* Cr₂TiHf₃Si₄ (space group Amm2): GGA-PBEsol (remark: doubtful: the cell and its end members may not have kept one structure) mixing energy relative to Hf₂CrSi₂ and Ti₂CrSi₂ in the P4/mbm structure 8.104 meV per atom